First-principles data

DFT (PBEsol) predicts that In₅CPN₃ in Cm, No. 8 (remark: doubtful: the cell and its end members may not have kept one structure) has an energy of mixing from In5CN4 and In5CP4 in the I4/m structure of 84.65 meV/atom.